First-principles data

formula	space group	case	method	density of states at the Fermi level [states/(eV atom)]
iridium	Fm-3m, #225	freestanding 0.41 nm thick membrane with (110) surface orientation, made, 3 ML thick	PBEsol + non-self-consistent spin-orbit coupling on rescaled r2SCAN geometries	1.33